First-principles data

Crystal; Space group; Theory; Remark; ΔE_mix vs. C2/m As₂OS₂ and C2/m As₂OSe₂ [meV atom⁻¹]
As₄O₂SSe₃; Cm; rev-vdW-DF2; doubtful: the cell and its end members may not have kept one structure; -0.338
As₄O₂S₃Se; Cm; r2SCAN+D3(BJ); doubtful: the cell and its end members may not have kept one structure; 6.414